Relaxed structures from a DFT study of Mg on Al's site at the Al core of the 90° Shockley partial in AlAs (F-43m)

They can include metastable forms and reference structures, such as a clean host or a free molecule. Learned potentials proposed many of the starting structures, and made any amorphous part.

The defect in the dipole's cell (Al287As288Mg, charge +1), relaxed in r2SCAN:
576
Lattice="19.6482 -19.728 0.0167 22.0094 19.728 -0.0284 0 0 16.0645" pbc="T T T"
As 20.444 -16.855 0.015
Al 22.74 -16.018 0.02
As 15.682 -13.562 0.013
As 22.635 -13.56 0.011
Al 18.009 -12.738 0.013
As 10.991 -10.271 0.025
As 17.981 -10.276 0.007
Al 20.302 -9.451 0.004
Al 29.54 -6.209 0.019
Al 8.642 -6.109 0.019
As 29.607 -3.742 0.014
As 8.582 -3.63 0.022
Al 3.833 -2.864 0.017
Al 1.121 0.419 0.02
As 35.476 2.83 0.011
Al 37.803 3.705 -0.011
As 30.649 6.116 0.039
As 16.725 6.17 -0.004
As 23.629 6.175 -0.005
Al 19.027 6.986 -0.007
Al 25.96 6.994 0.003
Al 32.988 6.968 0.006
As 12.157 9.434 -0.011
As 19.06 9.442 0.002
As 26.006 9.461 0
Al 14.461 10.222 0.024
Al 21.362 10.277 -0.006
Al 28.335 10.29 0.014
As 21.329 12.74 -0.008
As 28.324 12.764 -0.002
Al 16.725 13.483 -0.005
Al 23.638 13.567 -0.01
As 23.529 16.028 -0.02
Al 18.891 16.828 -0.022
As 3.471 -0.415 0.085
Al 8.074 0.469 0.058
Al 30.631 3.634 0.098
As 14.434 12.667 0.072
Al 31.924 -3.018 0.229
As 32.481 -0.61 0.744
As 34.783 -0.618 1.75
As 12.271 -3.617 1.909
As 28.85 -0.47 1.937
Al 24.358 0.43 1.926
As 16.983 -16.846 2.015
Al 19.296 -16.016 2.021
As 19.177 -13.561 2.018
As 26.065 -13.511 1.997
Al 14.48 -12.767 2.022
Al 21.486 -12.735 2.017
As 14.478 -10.286 2.016
As 21.453 -10.278 2.01
As 28.336 -10.259 1.998
Al 16.816 -9.456 2.016
Al 30.653 -9.513 2.008
Al 9.827 -9.412 2.037
Al 23.758 -9.445 2.01
As 30.645 -7.081 2.012
As 16.86 -6.987 2.015
As 23.79 -6.989 2.003
As 9.843 -6.918 2.029
Al 19.197 -6.164 2.008
Al 26.098 -6.179 2.002
Al 12.197 -6.1 1.971
As 5.059 -3.658 2.031
As 19.329 -3.701 2.006
As 26.197 -3.717 1.994
Al 35.154 -3.05 2.017
Al 21.667 -2.862 1.994
Al 28.503 -2.929 2.012
Al 14.697 -2.829 1.993
As 15.029 -0.407 1.973
As 22.004 -0.411 1.973
Al 17.37 0.4 1.97
Al 39.331 0.431 1.971
Al 10.968 0.653 1.951
As 4.237 2.875 2.008
As 17.712 2.855 1.982
As 24.682 2.879 1.984
As 10.913 3.045 1.99
Al 34.198 3.584 2.021
Al 20.029 3.693 1.989
Al 27.05 3.683 1.998
Al 6.488 3.777 1.985
Al 13.257 3.793 1.984
As 34.149 6.079 2.004
As 13.272 6.228 2.013
As 20.16 6.154 2
As 27.135 6.151 2.006
Al 8.707 7.035 1.966
Al 15.592 6.978 2.007
Al 22.473 6.995 2.002
Al 29.481 6.959 2.05
As 15.608 9.424 2.028
As 29.513 9.445 2.022
As 22.52 9.46 2.004
Al 17.906 10.247 2.01
Al 24.839 10.291 2.006
As 17.871 12.703 2.013
As 24.822 12.759 2.001
Al 20.161 13.544 2
Al 27.145 13.598 2.007
As 20.047 16.005 1.987
Al 22.335 16.847 1.985
As 22.005 19.303 1.987
Al 32.937 -6.306 2.121
Al 7.389 -2.791 2.061
Al 4.687 0.438 2.054
As 7.114 -0.324 2.172
As 31.764 2.784 2.153
As 32.894 -3.87 2.265
Al 31.08 0.414 2.475
As 11.801 -0.463 3.906
As 38.126 -0.425 3.921
Al 27.698 0.419 3.891
Al 35.745 0.416 3.887
As 20.449 -16.855 4.027
Al 22.746 -16.021 4.036
As 15.68 -13.571 4.025
As 22.631 -13.567 4.025
Al 18.007 -12.746 4.023
Al 24.924 -12.733 4.024
As 10.992 -10.283 4.037
As 17.983 -10.285 4.018
As 24.885 -10.285 4.016
Al 20.304 -9.458 4.017
Al 27.185 -9.483 4.01
Al 13.32 -9.42 4.021
As 20.347 -6.998 4.01
As 27.185 -7.045 4.012
As 13.345 -6.932 4.007
Al 29.501 -6.334 4.02
Al 22.661 -6.162 4.009
Al 15.705 -6.14 4.022
Al 8.681 -6.039 4.044
As 29.493 -3.915 4.003
As 36.29 -3.773 4.046
As 15.805 -3.674 4.027
As 22.788 -3.703 3.999
Al 3.808 -2.871 4.029
Al 11.165 -2.855 3.97
Al 18.179 -2.859 4.008
Al 25.103 -2.875 3.997
As 3.48 -0.416 4.013
As 18.489 -0.406 4.008
As 25.396 -0.419 3.964
Al 1.146 0.422 3.997
Al 14.112 0.411 4.037
Al 20.859 0.419 3.988
As 28.207 2.842 4.027
As 14.313 2.875 3.986
As 21.18 2.871 3.992
As 35.454 2.857 4.009
As 7.543 3.034 4.028
Al 16.62 3.691 4
Al 23.516 3.707 3.991
Al 37.799 3.697 3.989
Al 9.817 3.864 4.045
As 16.713 6.148 4.015
As 23.636 6.171 4.003
As 9.842 6.287 3.986
Al 12.152 7.037 4.018
Al 19.019 6.971 4.009
Al 25.968 6.997 4.01
Al 32.989 6.954 4.02
As 19.053 9.429 4.014
As 12.149 9.469 4.017
As 26.018 9.47 4.011
Al 14.468 10.211 4.044
Al 21.355 10.268 4.012
Al 28.349 10.31 4.023
As 21.322 12.73 4.007
As 28.357 12.798 4.013
Al 16.727 13.498 4.03
Al 23.628 13.559 4.005
As 23.512 16.019 3.994
Al 18.888 16.849 3.985
As 8.698 -3.519 4.056
Al 30.618 3.627 4.149
As 30.644 6.108 4.081
As 14.452 12.646 4.088
Al 31.704 -3.042 4.267
Al 8.039 0.646 4.314
As 31.188 -0.623 4.801
Al 10.33 0.631 5.507
As 28.875 -0.614 5.773
As 34.814 -0.481 5.928
Al 39.315 0.418 5.938
As 16.962 -16.857 6.027
Al 19.283 -16.03 6.034
As 19.168 -13.573 6.033
Al 14.516 -12.732 6.035
Al 21.479 -12.746 6.035
As 14.496 -10.264 6.024
As 21.445 -10.287 6.027
As 28.332 -10.25 6.026
Al 16.832 -9.452 6.025
Al 23.749 -9.455 6.023
Al 30.646 -9.49 6.045
Al 9.828 -9.418 6.046
As 16.876 -6.992 6.014
As 23.776 -7.002 6.019
As 9.843 -6.925 6.047
Al 19.208 -6.164 6.015
Al 26.083 -6.207 6.02
Al 12.194 -6.09 6.035
As 26.158 -3.756 6.014
As 5.009 -3.706 6.032
As 19.341 -3.704 6.001
Al 28.467 -3.034 6
Al 21.676 -2.864 6.006
Al 35.132 -2.946 6.036
As 22.007 -0.414 5.987
Al 17.37 0.412 6.049
Al 24.334 0.442 5.983
As 4.207 2.874 6.04
As 17.736 2.861 6.01
As 24.665 2.889 6.006
As 10.973 2.963 5.973
Al 20.052 3.693 6.005
Al 27.021 3.704 6.011
Al 13.264 3.751 6.001
As 13.286 6.196 6.005
As 20.166 6.155 6.015
As 27.125 6.167 6.024
As 34.197 6.157 6.027
Al 8.698 7.04 6.008
Al 15.595 6.977 6.028
Al 22.478 6.988 6.013
As 15.61 9.423 6.049
As 22.516 9.45 6.018
As 29.508 9.458 6.037
Al 17.911 10.239 6.024
Al 24.834 10.274 6.019
As 17.882 12.69 6.026
As 24.802 12.737 6.013
Al 20.164 13.553 6.014
Al 27.121 13.564 6.016
As 20.047 16.016 5.997
Al 22.337 16.856 6
As 22.025 19.315 5.975
As 26.054 -13.512 6.051
As 30.642 -7.054 6.051
Al 32.946 -6.296 6.108
As 12.255 -3.601 6.05
Al 7.318 -2.821 6.05
Al 14.672 -2.811 6.052
As 6.754 -0.416 6.124
Al 4.479 0.416 6.077
Al 34.276 3.693 6.052
Al 6.467 3.77 6.062
Al 29.469 6.979 6.065
As 32.913 -3.856 6.195
As 14.983 -0.359 6.17
As 31.942 2.834 6.173
Al 32.598 0.456 6.487
As 10.194 -0.418 7.751
As 25.55 -0.412 7.934
Al 27.934 0.425 7.906
Al 35.973 0.397 7.888
As 20.431 -16.859 8.049
As 15.683 -13.565 8.046
As 22.628 -13.561 8.047
Al 18.011 -12.745 8.044
Al 24.912 -12.692 8.044
As 17.985 -10.284 8.035
As 24.894 -10.244 8.036
Al 20.304 -9.454 8.035
Al 13.328 -9.442 8.037
Al 27.2 -9.436 8.031
As 13.374 -6.969 8.018
As 20.346 -6.991 8.027
As 27.227 -6.985 8.033
Al 15.726 -6.165 8.022
Al 22.662 -6.158 8.027
As 36.285 -3.796 8.024
As 15.861 -3.709 8.009
As 22.795 -3.693 8.017
As 29.606 -3.738 8.046
Al 18.22 -2.876 8.016
Al 25.115 -2.859 8.015
Al 10.84 -2.804 7.957
As 18.589 -0.433 7.993
As 38.281 -0.434 7.98
Al 20.903 0.423 7.992
As 35.476 2.829 8.043
As 7.623 2.881 8.028
As 21.192 2.875 8.016
As 28.236 2.864 7.999
As 14.402 3.02 8.018
Al 23.519 3.715 8.017
Al 37.804 3.702 8.022
Al 9.87 3.789 7.984
Al 16.69 3.759 8.023
As 9.848 6.228 7.995
As 16.753 6.2 8.034
As 23.631 6.173 8.026
Al 12.156 6.997 8.014
Al 19.05 7.003 8.027
Al 25.961 6.988 8.035
Al 32.988 6.965 8.038
As 12.154 9.434 8.02
As 19.068 9.455 8.035
As 25.998 9.451 8.032
Al 21.368 10.283 8.027
Al 28.326 10.273 8.046
As 21.327 12.743 8.024
As 28.301 12.739 8.031
Al 16.726 13.484 8.028
Al 23.634 13.565 8.023
As 23.517 16.025 8.012
Al 18.893 16.829 8.011
Al 22.724 -16.021 8.058
As 10.991 -10.275 8.058
Al 29.538 -6.204 8.05
Al 8.612 -6.138 8.056
As 8.521 -3.679 8.061
Al 3.816 -2.868 8.051
As 3.45 -0.42 8.12
Al 1.11 0.415 8.055
Al 7.912 0.407 8.107
Al 30.63 3.633 8.13
As 30.648 6.115 8.071
Al 14.459 10.222 8.058
As 14.434 12.668 8.104
Al 31.925 -3.016 8.261
Al 13.966 0.621 8.252
As 32.482 -0.608 8.777
Al 11.656 0.624 9.408
As 34.785 -0.617 9.782
As 12.27 -3.584 9.9
As 26.061 -13.523 10.031
As 14.479 -10.29 10.05
As 21.452 -10.277 10.044
As 28.332 -10.259 10.03
Al 16.82 -9.468 10.043
Al 30.648 -9.507 10.035
Al 23.755 -9.442 10.045
As 30.642 -7.076 10.043
As 16.87 -7.004 10.034
As 23.788 -6.985 10.037
Al 19.202 -6.169 10.036
Al 26.095 -6.174 10.037
Al 12.199 -6.072 9.991
As 19.342 -3.706 10.031
As 26.194 -3.712 10.028
Al 35.155 -3.049 10.049
Al 21.677 -2.86 10.023
Al 28.501 -2.927 10.045
Al 14.719 -2.833 9.996
As 28.844 -0.467 9.969
As 15.289 -0.437 10.008
As 22.032 -0.41 9.995
Al 17.56 0.405 10.032
Al 24.376 0.432 9.954
Al 39.337 0.43 10.011
As 4.224 2.868 10.042
As 10.971 2.948 9.97
As 17.767 2.867 10.028
As 24.688 2.882 10.018
Al 20.069 3.705 10.031
Al 27.054 3.684 10.031
Al 6.481 3.759 10.007
Al 13.24 3.809 10.006
As 34.148 6.078 10.038
As 13.296 6.242 10.032
As 20.177 6.164 10.035
As 27.137 6.153 10.039
Al 8.702 7.032 9.994
Al 15.607 6.994 10.042
Al 22.485 7 10.036
As 22.522 9.462 10.037
Al 17.912 10.255 10.044
Al 24.839 10.288 10.04
As 17.873 12.709 10.047
As 24.814 12.753 10.034
Al 20.163 13.548 10.034
Al 27.135 13.587 10.04
As 20.047 16.008 10.022
Al 22.335 16.849 10.022
As 22.014 19.305 10.037
As 16.981 -16.848 10.052
Al 19.294 -16.018 10.059
As 19.176 -13.563 10.054
Al 14.48 -12.77 10.055
Al 21.484 -12.736 10.053
Al 9.83 -9.408 10.069
As 9.848 -6.915 10.057
As 5.037 -3.675 10.065
Al 7.361 -2.803 10.101
Al 4.647 0.424 10.11
Al 34.198 3.583 10.054
Al 29.483 6.96 10.083
As 15.615 9.436 10.06
As 29.515 9.446 10.055
Al 32.936 -6.304 10.153
As 7.024 -0.353 10.246
As 31.762 2.784 10.186
As 32.894 -3.868 10.297
Al 31.077 0.415 10.507
As 11.826 -0.393 11.712
Al 27.696 0.421 11.928
Al 35.744 0.416 11.921
As 24.884 -10.285 12.05
Al 27.185 -9.483 12.042
Al 13.319 -9.413 12.049
As 20.345 -6.996 12.045
As 27.184 -7.045 12.045
As 13.346 -6.923 12.026
Al 15.714 -6.16 12.035
Al 22.659 -6.158 12.043
As 29.492 -3.914 12.036
As 15.831 -3.707 12.021
As 22.786 -3.698 12.036
Al 18.2 -2.864 12.034
Al 25.102 -2.871 12.033
Al 11.211 -2.766 11.965
As 25.393 -0.415 12.005
As 38.125 -0.425 11.957
Al 14.144 0.374 11.979
Al 20.933 0.42 12.035
As 14.321 2.861 11.99
As 21.199 2.876 12.039
As 35.454 2.857 12.043
As 7.569 3.01 12.038
Al 16.619 3.686 12.026
Al 23.528 3.713 12.031
Al 37.798 3.697 12.024
Al 9.853 3.824 11.974
As 16.721 6.146 12.044
As 23.644 6.177 12.04
As 9.852 6.26 11.992
Al 12.151 7.047 12.022
Al 19.024 6.973 12.041
Al 25.974 7.002 12.045
As 19.057 9.431 12.047
As 12.147 9.477 12.04
As 26.023 9.475 12.045
Al 21.358 10.27 12.045
As 21.323 12.731 12.042
As 28.367 12.806 12.042
Al 23.63 13.56 12.04
As 23.514 16.019 12.031
Al 18.888 16.85 12.02
As 20.451 -16.855 12.066
Al 22.749 -16.024 12.071
As 15.679 -13.571 12.059
As 22.632 -13.568 12.061
Al 18.007 -12.745 12.058
Al 24.925 -12.735 12.053
As 10.992 -10.28 12.07
As 17.982 -10.284 12.053
Al 20.302 -9.456 12.051
Al 29.5 -6.333 12.053
Al 8.692 -6.021 12.067
As 36.29 -3.772 12.08
As 8.729 -3.502 12.07
Al 3.811 -2.873 12.066
As 3.491 -0.417 12.096
As 18.605 -0.422 12.068
Al 1.154 0.422 12.055
As 28.207 2.844 12.063
As 30.645 6.11 12.115
Al 32.989 6.956 12.053
Al 14.467 10.215 12.074
Al 28.355 10.317 12.055
As 14.452 12.649 12.12
Al 16.727 13.5 12.063
Al 30.617 3.628 12.182
Al 31.703 -3.042 12.299
Al 8.062 0.616 12.32
As 31.186 -0.623 12.833
Al 10.418 0.689 13.363
As 28.873 -0.615 13.808
As 16.871 -6.985 14.049
As 26.157 -3.756 14.049
As 19.339 -3.705 14.043
Al 28.466 -3.035 14.033
Al 21.675 -2.863 14.046
Al 14.712 -2.841 14.035
As 34.81 -0.481 13.959
As 15.079 -0.435 14.036
Al 24.341 0.443 14.034
Al 39.311 0.42 13.975
As 17.717 2.856 14.046
As 24.669 2.891 14.048
As 10.981 3.001 13.965
Al 20.036 3.691 14.042
Al 27.023 3.708 14.049
Al 13.273 3.785 13.99
As 13.285 6.224 14.01
As 20.163 6.154 14.049
Al 8.714 7.026 14.016
Al 22.477 6.989 14.047
As 24.813 12.744 14.046
Al 20.166 13.553 14.047
Al 27.134 13.574 14.046
As 20.048 16.017 14.031
Al 22.339 16.856 14.036
As 22.019 19.315 14.018
As 16.964 -16.855 14.062
Al 19.285 -16.027 14.07
As 19.168 -13.569 14.069
As 26.067 -13.515 14.076
Al 14.514 -12.727 14.067
Al 21.479 -12.743 14.067
As 14.494 -10.258 14.054
As 21.444 -10.285 14.061
As 28.339 -10.262 14.052
Al 23.749 -9.454 14.054
Al 30.649 -9.493 14.074
Al 9.832 -9.408 14.078
Al 16.829 -9.446 14.06
As 30.642 -7.056 14.082
As 23.774 -7.001 14.053
As 9.852 -6.912 14.072
Al 32.946 -6.297 14.14
Al 19.204 -6.163 14.051
Al 26.082 -6.207 14.054
Al 12.201 -6.073 14.055
As 5.035 -3.694 14.065
As 12.277 -3.581 14.051
Al 35.13 -2.946 14.069
Al 7.358 -2.828 14.066
As 22.02 -0.414 14.056
Al 4.549 0.423 14.138
Al 17.404 0.399 14.05
As 4.233 2.875 14.07
Al 34.275 3.695 14.085
Al 6.492 3.77 14.061
As 27.128 6.171 14.06
As 34.197 6.159 14.06
Al 15.596 6.983 14.051
Al 29.471 6.985 14.099
As 15.612 9.427 14.079
As 22.519 9.453 14.051
As 29.512 9.465 14.07
Al 17.912 10.24 14.056
Al 24.838 10.28 14.052
As 17.883 12.691 14.058
As 32.911 -3.856 14.227
As 6.861 -0.412 14.202
As 31.942 2.835 14.206
Al 32.595 0.456 14.519
As 10.634 -0.319 15.819
Al 27.936 0.424 15.944
Al 35.967 0.397 15.919
As 13.371 -6.961 16.046
Al 10.933 -2.81 16.014
As 25.552 -0.414 15.98
As 38.272 -0.436 16.011
Al 20.865 0.421 16.044
Mg 13.749 0.51 15.978
As 28.237 2.863 16.034
As 14.292 2.998 16.029
Al 16.599 3.719 16.047
Al 9.868 3.811 15.973
As 9.858 6.241 16.026
Al 12.17 6.998 16.037
Al 24.919 -12.692 16.067
As 24.898 -10.245 16.064
Al 13.327 -9.436 16.067
Al 27.206 -9.444 16.058
As 20.342 -6.989 16.064
As 27.23 -6.992 16.063
Al 15.723 -6.153 16.061
Al 22.66 -6.158 16.062
As 36.283 -3.797 16.056
As 15.844 -3.696 16.054
As 22.792 -3.695 16.056
Al 18.204 -2.875 16.053
Al 25.113 -2.86 16.05
As 18.536 -0.428 16.053
As 7.635 2.904 16.056
As 21.175 2.872 16.051
Al 23.508 3.715 16.052
